First-principles data

Crystal, Case, Method, Shortest Ru-O distance to the leaving ligand in the reactant [Å], Longest Ru-O distance to the leaving ligand in the reactant [Å], Total Wiberg-Mayer bond order to the leaving ligand, Bader charge on the leaving ligand in the reactant [e], Electronic dissociation energy to unrelaxed fragments [kJ/mol]
gas-phase reaction Ru(acac)3 → Ru(acac)2 + acac, acac: acetylacetonato, PBE0-D3(BJ), 1.992, 2.015, 0.89, -0.57, 491